First-principles data

O4SnZn2 in P4122, #91, (1 0 0) facet, terminated by a half layer of Zn2O4 over ZnSn, from the bulk band edges by r²SCAN → ionization energy 6.31 eV; vs experiment: O4SnZn2 (Fd-3m): ionisation energy = 7.94 eV